HSE12s gives the (001) surface of Mg2NF (space group I41/amd) (10.0 Å film) an absorbed-to-incident intensity ratio I_abs/I_0 at 589 nm (free-standing film) of 0.000 % and an absorbed-to-incident intensity ratio I_abs/I_0 at 193 nm (free-standing film) of 6.990 %.